Simulation summary

| Compound | Case | Theory | Shortest Al-N distance to the leaving ligand in the reactant [Å] | Maximum Al-N distance to the leaving ligand in the reactant [Å] | sum of Wiberg-Mayer bond orders to the leaving ligand | Bader charge of the leaving ligand in the reactant [e] | Vertical bond dissociation energy, electronic energy only [kJ mol⁻¹] |
|---|---|---|---|---|---|---|---|
| gas-phase reaction AlMe2(Me-amd) → AlMe2 + Me-amd | Me-amd: N,N'-dimethylacetamidinato | PBE0-D3(BJ) | 1.939 | 1.943 | 0.98 | -0.83 | 524 |
| gas-phase reaction Al(iPr-amd)3 → Al(iPr-amd)2 + iPr-amd | iPr-amd: N,N'-diisopropylacetamidinato | PBE0-D3(BJ) | 2.018 | 2.028 | 0.88 | -0.84 | 507 |